{"compound": "a regular Ge-Ge bond near the interface of nitrided GeO2 on Ge(001)", "system": "0.1 Å into the amorphous GeO2 from interface 2, at a site bonded to 3 Ge + 1 O", "method": "TASK", "remark": "one site in one model; one charge is only metastable; the same calculation in HSE06 missed its lab check", "E(0/-2) − EV, with EV of Ge [eV]": 1.08}